DFT results

AlSbSe3 (space group Cmc21, no. 36)
functional: DD-r2SCANH with spin-orbit coupling
calculated band gap: 1.9 eV

Ga4N3O (space group P-43m, no. 215)
functional: r²SCAN
net spin moment: 0.0 μB/atom

CuErO2 (space group R-3m, no. 166)
functional: r2SCAN+U
remark: 4f moments left out
net spin moment: 0.0 μB/atom

TmSiO (space group R-3m)
functional: r²SCAN
formation energy per atom: -2.4 eV per atom